First-principles data

When Li2AgIrF8 [Cmmm, No. 65] is calculated with r2SCAN, the magnetic moment is 0.00 μB per atom. When Sc8MnZn2 [C2/m, No. 12] is calculated with r2SCAN, the shear modulus is 30.6 GPa, the E is 79.0 GPa, the Poisson's ratio σ is 0.29, the density is 3.84 g/cm^3, the K is 62.2 GPa and the universal elastic anisotropy (A_U) is 1.2.